Al$_{3}$In$_{2}$N$_{5}$ (space group R3m)
functional: DFT (PBEsol)
remark: doubtful
orientationally averaged electronic relative permittivity ε$_{r}$,∞: 6.030
directionally averaged long-wavelength refractive index: 2.456

HgPdTl$_{2}$I$_{6}$ (space group C2/m)
functional: DFT (PBEsol)
remark: doubtful
orientationally averaged electronic relative permittivity ε$_{r}$,∞: 7.823
directionally averaged long-wavelength refractive index: 2.797

Cd$_{6}$SeTe$_{5}$ (space group R3)
functional: DFT (PBEsol)
remark: doubtful
orientationally averaged electronic relative permittivity ε$_{r}$,∞: 8.661
directionally averaged long-wavelength refractive index: 2.943

Li$_{4}$Rb$_{2}$PSb (space group Pmm2)
functional: DFT (PBEsol)
remark: doubtful
orientationally averaged electronic relative permittivity ε$_{r}$,∞: 6.265
directionally averaged long-wavelength refractive index: 2.503

Al$_{2}$ScRhS$_{6}$ (space group R$\bar{3}$)
functional: r2SCAN+D3(BJ)
orientationally averaged electronic relative permittivity ε$_{r}$,∞: 9.906
directionally averaged long-wavelength refractive index: 3.147

Al$_{2}$CaB$_{2}$O$_{7}$ (space group R32), at a pressure of 4 GPa
functional: DFT-LDA
orientationally averaged electronic relative permittivity ε$_{r}$,∞: 2.543
directionally averaged long-wavelength refractive index: 1.595
birefringence (n$_{e}$ − n$_{o}$): -0.077

Lu3CuO6 (space group P-1)
functional: DFT (PBEsol)
remark: doubtful
orientationally averaged electronic relative permittivity ε$_{r}$,∞: 7.121
directionally averaged long-wavelength refractive index: 2.668

MgRbSb (space group P4/nmm), at a pressure of 1 GPa
functional: DFT-LDA
remark: doubtful
orientationally averaged electronic relative permittivity ε$_{r}$,∞: 7.780
directionally averaged long-wavelength refractive index: 2.789

Zn$_{4}$BeSeTe$_{4}$ (space group Imm2), under biaxial strain of +1% in the (100) plane
functional: DFT (PBEsol)
remark: doubtful
orientationally averaged electronic relative permittivity ε$_{r}$,∞: 8.487
directionally averaged long-wavelength refractive index: 2.913

wurtzite-derived Zn$_{2}$PN$_{3}$, +1% strain applied along the [100] axis
functional: r2SCAN+D3(BJ)
orientationally averaged electronic relative permittivity ε$_{r}$,∞: 5.026
directionally averaged long-wavelength refractive index: 2.242

LuAgSSe (space group R-3m), +3% biaxial strain in the (11-20) plane
functional: DFT (PBEsol)
remark: doubtful
orientationally averaged electronic relative permittivity ε$_{r}$,∞: 9.236
directionally averaged long-wavelength refractive index: 3.039

KHBr$_{2}$ (space group P6$_{3}$/mmc)
functional: DFT-LDA
orientationally averaged electronic relative permittivity ε$_{r}$,∞: 2.414
directionally averaged long-wavelength refractive index: 1.554
birefringence (n$_{e}$ − n$_{o}$): 0.265